- gaseous CoOBr2⁺, quintet, rearranged, cation of: dibromooxocobalt: ωB97X-D3(BJ) ZPE correction 0.107 eV
- 2H-MoSe2 in P63/mmc, interstitial F, with the pure elements as reservoirs: HSE (remark: a lower state may be missing; not checked against measurements) formation energy for EF in the middle of the band gap -0.98 eV, defect charge state q (EF at midgap) -1 e, defect formation energy at the valence band maximum (q = -1) -0.28 eV
- H2O/RuAl(100) (Al-terminated): detailed balance with unit sticking on r2SCAN+rVV10//rev-vdW-DF2 (remark: the same calculation in rev-vdW-DF2 missed its lab check on binding energies) log10(k_des/s⁻¹) at 200 °C 8.6, log10(k_des/s⁻¹) at 300 °C 9.7, log10(k_des/s⁻¹) at 400 °C 10.4
- beta-silicon nitride in No. 176, P(Si), charge 0, spin 1/2, about C1 symmetry, nucleus: Si with 4 N at 1.73 Å, 4.9 Å from the atom with the most spin: DD-PBE0 on HSE06 geometries (remark: this charge is never the stable one; the isotropic part lacks core polarization) isotropic part of the ²⁹Si hyperfine tensor -35.0 MHz, anisotropic ²⁹Si hyperfine constant b (A∥ = a + 2b) -1.86 MHz
- gas-phase dissociative electron attachment e⁻ + MoCp(OMe) → Mo(OMe)⁻ + Cp: PBE0-D3(BJ)//ωB97X-D3(BJ) (remark: not checked against measurements) thermodynamic threshold energy at 0 K 3.56 eV
- surface decomposition of (CH3)3CNH* to (CH3)3CN* + H* on the Si termination of Mo3Si(110): RPBE//rev-vdW-DF2 intrinsic activation energy of the surface step, from the adsorbed reactant 1.36 eV
- Cl/Si(100)-(2×1) (1 ML, one Cl per dimer atom), surface Si atom (bonded to Cl and 2 Si, and to C of the adsorbate; 1.9 Å below the adsorbate-free surface's top heavy atom) beside reacted HCOOH (inserted into a surface Si-Si bond), surface concentration Γ = 0.85 nm⁻²: r2SCAN ΔSCF on r2SCAN+rVV10 geometries (remark: other products may be lower) silicon 2p3/2 ionisation energy referred to the adsorbate-free surface's vacuum level after calibration against a single measured line 105.83 eV, XPS chemical shift of Si 2p3/2 from the substrate component 0.90 eV, Si 2p3/2 initial-state shift vs. the substrate line 0.44 eV, final-state component of the Si 2p3/2 CLS (referenced to the substrate line) 0.46 eV
- clean NiSi(010) (Pnma setting, b the shortest axis), surface Ni atom (bonded to H and 4 Si, and to Si of the adsorbate; 0.1 Å above the adsorbate-free surface's top heavy atom) beside reacted SiH2 (split into SiH (on Ni and Si) and H (on Ni)), surface concentration Γ = 0.89 nm⁻²: r2SCAN ΔSCF on r2SCAN+rVV10 geometries (remark: its lab check passed, but had no case like this; the thin slab distorts; the surface is metastable, as it has a lower form; other products may be lower) XPS chemical shift of Ni 2p3/2 from the substrate component -0.23 eV, Ni 2p3/2 initial-state shift vs. the substrate line -0.31 eV, final-state component of the Ni 2p3/2 CLS (referenced to the substrate line) 0.08 eV
- Ru (0001), bare, reaction Ru(EtCp)(NC4H4) → Ru(EtCp)* + NC4H4* (Ru(EtCp)(NC4H4) = (ethylcyclopentadienyl)(pyrrolyl)ruthenium) at a full inhibitor layer of butanethiol (bound by BuSH → C4H9S* + ½ H2; 5.7 per nm²), surface cell area 1.57 nm²: optB88-vdW//r2SCAN+rVV10 (remark: not checked against measurements; from a constrained structure, not a true saddle; the inhibitors move aside, over an unknown barrier) transition-state energy relative to the separated reactants 5.49 eV, activation barrier from the adsorbed state 6.17 eV, transition-state energy difference between the inhibited and uninhibited surfaces (inhibited − uninhibited, each at its best site) 8.63 eV
- Mo (110), bare, reaction Mo(NtBu)2(NMe2)2 → Mo(NtBu)(NMe2)2* + NtBu* (Mo(NtBu)2(NMe2)2 = bis(tert-butylimido)bis(dimethylamido)molybdenum) at a full inhibitor layer of (dimethylamino)trimethylsilane (bound by SiMe3(NMe2) → SiC5H14N* + ½ H2; 2.0 per nm²), less one molecule per cell,, surface cell area 1.54 nm²: optB88-vdW//r2SCAN+rVV10 (remark: not checked against measurements; the inhibitors move aside, over an unknown barrier) transition-state energy relative to the separated reactants -2.48 eV, activation barrier from the adsorbed state 0.54 eV, transition-state energy difference between the inhibited and uninhibited surfaces (inhibited − uninhibited, each at its best site) 1.74 eV, ΔE_rxn (separated reactants → adsorbed products) -3.22 eV
- V_O with added H near the a-HfO2/a-In3GaZn2O8 interface, z = 0.1 Å into amorphous HfO2, with z = 0 at interface 1: HISS (remark: one site in one model; a lower structure may be missing; the passivant doesn't stay bonded at the defect; includes a wider rearrangement of the stack; not checked against measurements) energy change on passivation, atoms exchanged with H2 molecules, Fermi level at midgap of amorphous In3GaZn2O8 (negative if exothermic) -2.33 eV
- the gas-phase reaction Ga(NEt2)3 + HF → GaF(NEt2)2 + HNEt2: r2SCAN-D4//PBE0-D3(BJ) (remark: not checked against measurements; the reactants first form a complex; the barrier from the reactants' complex may be much higher) Δ‡H (one step, 298 K, from separated reactants) -57.6 kJ mol⁻¹